compound & symmetry & method & result \\
\hline
CaZrSiO5 & C2/c & r2SCAN & Zr quadrupolar coupling magnitude 63.9 MHz; highest NQR transition frequency for Zr 18.9 MHz; electric field gradient (EFG) V$_{zz}$ at silicon nuclei -0.90 ×10²¹ V/m²; (V$_{xx}$ − V$_{yy}$)/V$_{zz}$ at the Si site 0.87 \\
Ta8NbMo2 & C2/m & r2SCAN & Mo quadrupolar coupling magnitude 0.517 MHz; highest NQR transition frequency for Mo 0.149 MHz \\
CsLuFeSe$_{3}$ & P2$_{1}$/m, No. 11 & r2SCAN+rVV10 & Lu quadrupolar coupling magnitude 299 MHz; highest NQR transition frequency for Lu 63.5 MHz; electric field gradient (EFG) V$_{zz}$ at iron nuclei -5.92 ×10²¹ V/m²; (V$_{xx}$ − V$_{yy}$)/V$_{zz}$ at the Fe site 0.68 \\
InSbS$_{4}$ & P2/m, No. 10 & r2SCAN+rVV10 & Sb quadrupolar coupling magnitude 84.4 MHz; highest NQR transition frequency for Sb 25.2 MHz \\